At the r2SCAN+rVV10 level, a neutral Hg vacancy in Mg2HgSe3 (Cc) shows a ΔM_tot per vacancy of 0.00 μB. According to DFT-r2SCAN, a neutral vacant C site in TiNb₅C₆ (C2/m, #12) has a ΔM_tot per vacancy of 0.00 μB. At the DFT-r2SCAN level, a neutral vacant S site in CuHg₂GaS₄ (I4̄, #82) shows a ΔM_tot per vacancy of 0.00 μB. At the DFT-r2SCAN level, a neutral vacant Au site in KAu₃In₄ (P4/mmm, #123) shows a ΔM_tot per vacancy of 0.00 μB.